compound	symmetry	case	theory	remark	result
4H-carborundum	-	Au-for-Si substitution, 4H polytype, hexagonal silicon site, q = -1, 2 unpaired spins, without phonon-carrier scattering, defect density 1e20 cm⁻³, orientation-averaged	r²SCAN + T-matrix and Boltzmann transport	this method missed its lab check on dopants that give free carriers; leaves out scattering by the defect's spin or reorientation; the force constants are rough; sensitive to a small gap between the defect's levels	κL (300 K, defect mass perturbation only) 137 W/m-K
IGZO	R3m	Sb-for-In substitution, ordered host, defect charge +2, defect density 1E20/cm³, carrier scattering of phonons omitted, direction-averaged	HSE06 (partly with r²SCAN force constants) + T-matrix and Boltzmann transport	the same calculation in r2SCAN missed its lab check on dopants that give free carriers; the real, disordered material conducts heat much less well	κL (300 K, defect mass perturbation only) 25.4 W/m-K
alpha-gallia	-	As-for-O substitution, q = -1, w/o free-carrier scattering, directional avg.	r²SCAN + T-matrix and Boltzmann transport	this method missed its lab check on dopants that give free carriers; the defect's scattering is probably a little low	phonon thermal conductivity at 300 K and a defect density of 1 × 10¹⁷ cm⁻³ 16.3 W/m-K; phonon heat conductivity for 1 × 10¹⁸ defects per cubic centimetre at 300 K 16.2 W/m-K; phonon contribution to the thermal conductivity at 300 K with 1 × 10¹⁹ defects per cm³ 15.4 W/m-K; lattice thermal conductivity at 300 K for a defect concentration of 1 × 10²⁰ cm⁻³ 11.4 W/m-K; lattice thermal conductivity κL (300 K, 1e21 defects/cm³) 5.62 W/m-K
β-trisilicon tetranitride	-	interstitial Zn, net charge +2 per defect, number density 1 x 10^20/cm^3, scattering by free charge carriers excluded	r²SCAN + T-matrix and Boltzmann transport	this method missed its lab check on dopants that give free carriers; the defect's scattering is probably a little low; this method makes the pure crystal's conductivity far too high; rough, as an atom is too loosely held to be harmonic	κL (⊥ c, 300 K) 92.2 W/m-K; lattice thermal conductivity along the c axis at 300 K 207 W/m-K
sapphire (aluminium oxide)	-	Ga-for-Al substitution, neutral defects, 1 × 10²⁰ cm⁻³, directionally averaged	PBEsol (partly with r²SCAN force constants) + T-matrix and Boltzmann transport	the same calculation in r2SCAN missed its lab check	lattice thermal conductivity at 300 K with a boundary scattering length of 20 nm 11.5 W/m-K; lattice thermal conductivity at 300 K with a boundary scattering length of 100 nm 18.2 W/m-K; lattice thermal conductivity at 300 K with a boundary scattering length of 1000 nm 26.4 W/m-K
wurtzite AlN	P63mc	Na on Al's site, charge -2, no free-carrier scattering, 1e20 defects/cm³, averaged over directions	HSE06 (partly with r²SCAN force constants) + T-matrix and Boltzmann transport	the same calculation in r2SCAN missed its lab check on dopants that give free carriers	κL (300 K, defect mass perturbation only) 335 W/m-K
cubic diamond (carbon)	-	interstitial Fe, q = -2, without phonon-carrier scattering	HSE06 (partly with r²SCAN force constants) + T-matrix and Boltzmann transport	the same calculation in r2SCAN missed its lab check on dopants that give free carriers; from a small supercell, whose images affect the defect strongly	phonon thermal conductivity at 300 K and a defect density of 1 × 10¹⁷ cm⁻³ 2580 W/m-K; phonon heat conductivity for 1 × 10¹⁸ defects per cubic centimetre at 300 K 2300 W/m-K; phonon contribution to the thermal conductivity at 300 K with 1 × 10¹⁹ defects per cm³ 1330 W/m-K; lattice thermal conductivity at 300 K for a defect concentration of 1 × 10²⁰ cm⁻³ 463 W/m-K
cubic aluminium antimonide	-	B-for-Al substitution, neutral charge state	HSE06 (partly with r²SCAN force constants) + T-matrix and Boltzmann transport	the same calculation in r2SCAN missed its lab check	phonon thermal conductivity at 300 K and a defect density of 1 × 10¹⁷ cm⁻³ 68.5 W/m-K; phonon heat conductivity for 1 × 10¹⁸ defects per cubic centimetre at 300 K 67.3 W/m-K; phonon contribution to the thermal conductivity at 300 K with 1 × 10¹⁹ defects per cm³ 59.2 W/m-K; lattice thermal conductivity at 300 K for a defect concentration of 1 × 10²⁰ cm⁻³ 36.7 W/m-K; lattice thermal conductivity κL (300 K, 1e21 defects/cm³) 16.4 W/m-K
c-boron monoarsenide	-	O-for-As substitution, O relaxes away from the ideal site, net defect charge +1, phonon scattering by carriers not included	r²SCAN + T-matrix and Boltzmann transport	this method missed its lab check on dopants that give free carriers	phonon thermal conductivity at 300 K and a defect density of 1 × 10¹⁷ cm⁻³ 1400 W/m-K; phonon heat conductivity for 1 × 10¹⁸ defects per cubic centimetre at 300 K 1070 W/m-K; phonon contribution to the thermal conductivity at 300 K with 1 × 10¹⁹ defects per cm³ 380 W/m-K; lattice thermal conductivity at 300 K for a defect concentration of 1 × 10²⁰ cm⁻³ 101 W/m-K
wurtzite zinc monoxide	-	Ni-for-Zn substitution, q = +1, S = 3/2, n_def = 1×10²⁰ cm⁻³, without phonon–carrier scattering, orientational average	PBEsol (partly with r²SCAN force constants) + T-matrix and Boltzmann transport	the same calculation in r2SCAN missed its lab check on dopants that give free carriers; the defect's scattering is probably a little low; leaves out scattering by the defect's spin or reorientation	LTC at 300 K with the defect modelled solely by changes in interatomic force constants 43.4 W/m-K
zinc-blende InAs	F-43m	Sb on As's site, neutral, 1e20 defects/cm³	PBEsol (partly with r²SCAN force constants) + T-matrix and Boltzmann transport	the same calculation in r2SCAN missed its lab check; the host's gap nearly or wholly closes in this functional	κL (300 K, defect mass perturbation only) 18.9 W/m-K; LTC at 300 K with the defect modelled solely by changes in interatomic force constants 19.0 W/m-K
diamond cubic Si	Fd-3m	F on Si's site, charge +1, F relaxed off the site, no free-carrier scattering	PBEsol (partly with r²SCAN force constants) + T-matrix and Boltzmann transport	the same calculation in r2SCAN missed its lab check on dopants that give free carriers; from a small supercell, whose images affect the defect strongly; rough, as an atom is too loosely held to be harmonic	phonon thermal conductivity at 300 K and a defect density of 1 × 10¹⁷ cm⁻³ 129 W/m-K; phonon heat conductivity for 1 × 10¹⁸ defects per cubic centimetre at 300 K 117 W/m-K; phonon contribution to the thermal conductivity at 300 K with 1 × 10¹⁹ defects per cm³ 81.7 W/m-K; lattice thermal conductivity at 300 K for a defect concentration of 1 × 10²⁰ cm⁻³ 36.6 W/m-K
3C-gallium monophosphide	-	C-for-P substitution, net charge -1 per defect, number density 1 x 10^20/cm^3, scattering by free charge carriers excluded	r²SCAN + T-matrix and Boltzmann transport	this method missed its lab check on dopants that give free carriers; the defect's scattering is probably a little low	LTC at 300 K with the defect modelled solely by changes in interatomic force constants 78.8 W/m-K
cassiterite (tin(IV) oxide)	-	vanadium-for-Sn substitution, net charge +1 per defect, number density 1 x 10^20/cm^3, scattering by free charge carriers excluded	HSE06 (partly with r²SCAN force constants) + T-matrix and Boltzmann transport	the same calculation in r2SCAN missed its lab check on dopants that give free carriers; the defect's scattering is probably a little low; the change in the bonds probably reaches beyond the atoms calculated; rough, as an atom is too loosely held to be harmonic	κL (⊥ c, 300 K) 32.0 W/m-K; lattice thermal conductivity along the c axis at 300 K 45.8 W/m-K
cubic indium monophosphide	F-43m	Si-for-P substitution, q = -1, without phonon-carrier scattering	r²SCAN + T-matrix and Boltzmann transport	this method missed its lab check on dopants that give free carriers; the defect's scattering is probably a little low; the change in the bonds probably reaches beyond the atoms calculated	phonon thermal conductivity at 300 K and a defect density of 1 × 10¹⁷ cm⁻³ 64.2 W/m-K; phonon heat conductivity for 1 × 10¹⁸ defects per cubic centimetre at 300 K 64.0 W/m-K; phonon contribution to the thermal conductivity at 300 K with 1 × 10¹⁹ defects per cm³ 62.0 W/m-K; lattice thermal conductivity at 300 K for a defect concentration of 1 × 10²⁰ cm⁻³ 49.4 W/m-K; lattice thermal conductivity κL (300 K, 1e21 defects/cm³) 26.5 W/m-K
alpha-gallium mononitride	-	Ag-for-Ga substitution, charge state -2, free-carrier scattering neglected, defect concentration 1 × 10²⁰ cm⁻³, directionally averaged	HSE06 (partly with r²SCAN force constants) + T-matrix and Boltzmann transport	the same calculation in r2SCAN missed its lab check on dopants that give free carriers; the defect's scattering is probably a little low	lattice thermal conductivity at 300 K with a boundary scattering length of 20 nm 15.6 W/m-K; lattice thermal conductivity at 300 K with a boundary scattering length of 100 nm 31.9 W/m-K; lattice thermal conductivity at 300 K with a boundary scattering length of 1000 nm 53.5 W/m-K
rutile GeO2	P42/mnm	vacancy on O's site, charge +2, no free-carrier scattering, averaged over directions	r²SCAN + T-matrix and Boltzmann transport	this method missed its lab check on dopants that give free carriers; the defect's scattering is probably a little low; a lower structure may have been missed; this charge state may not be the stable one	phonon thermal conductivity at 300 K and a defect density of 1 × 10¹⁷ cm⁻³ 53.5 W/m-K; phonon heat conductivity for 1 × 10¹⁸ defects per cubic centimetre at 300 K 53.3 W/m-K; phonon contribution to the thermal conductivity at 300 K with 1 × 10¹⁹ defects per cm³ 51.9 W/m-K; lattice thermal conductivity at 300 K for a defect concentration of 1 × 10²⁰ cm⁻³ 42.2 W/m-K; lattice thermal conductivity κL (300 K, 1e21 defects/cm³) 21.3 W/m-K
c-indium sesquioxide	-	P-for-In substitution, In site with C2 symmetry, charge state +2, free-carrier scattering neglected, defect concentration 1 × 10²⁰ cm⁻³	PBEsol (partly with r²SCAN force constants) + T-matrix and Boltzmann transport	the same calculation in r2SCAN missed its lab check on dopants that give free carriers; the defect's scattering is probably a little low	LTC at 300 K with the defect modelled solely by changes in interatomic force constants 7.82 W/m-K
MgO	Fm-3m	Se on O's site, neutral	r²SCAN + T-matrix and Boltzmann transport	this method missed its lab check	phonon thermal conductivity at 300 K and a defect density of 1 × 10¹⁷ cm⁻³ 53.7 W/m-K; phonon heat conductivity for 1 × 10¹⁸ defects per cubic centimetre at 300 K 53.4 W/m-K; phonon contribution to the thermal conductivity at 300 K with 1 × 10¹⁹ defects per cm³ 50.4 W/m-K; lattice thermal conductivity at 300 K for a defect concentration of 1 × 10²⁰ cm⁻³ 37.2 W/m-K; lattice thermal conductivity κL (300 K, 1e21 defects/cm³) 17.8 W/m-K
BN	F-43m	Co on B's site, charge -1, 3 unpaired electrons, no free-carrier scattering, 1e20 defects/cm³	HSE06 (partly with r²SCAN force constants) + T-matrix and Boltzmann transport	the same calculation in r2SCAN missed its lab check on dopants that give free carriers; the defect's scattering is probably a little low; leaves out scattering by the defect's spin or reorientation	lattice thermal conductivity at 300 K with a boundary scattering length of 20 nm 57.1 W/m-K; lattice thermal conductivity at 300 K with a boundary scattering length of 100 nm 138 W/m-K; lattice thermal conductivity at 300 K with a boundary scattering length of 1000 nm 236 W/m-K
zinc-blende gallium monoarsenide	-	Ca-for-Ga substitution, net charge -1 per defect, number density 1 x 10^20/cm^3, scattering by free charge carriers excluded	HSE06 (partly with r²SCAN force constants) + T-matrix and Boltzmann transport	the same calculation in r2SCAN missed its lab check on dopants that give free carriers; the defect's scattering is probably a little low; from a small supercell, whose images affect the defect strongly	LTC at 300 K with the defect modelled solely by changes in interatomic force constants 21.8 W/m-K
monoclinic hafnium dioxide	P21/c	P-for-Hf substitution, charge +1, P relaxed off the site, no free-carrier scattering, 1e20 defects/cm³, axes a < b < c	r²SCAN + T-matrix and Boltzmann transport	this method missed its lab check on dopants that give free carriers; the defect's scattering is probably a little low; the host's anharmonic force constants fit less well than usual	lattice thermal conductivity κ_lat in the [100] direction at 300 K 8.88 W/m-K; lattice thermal conductivity along the b axis at 300 K 9.61 W/m-K; κph (⊥ ab, T = 300 K) 7.83 W/m-K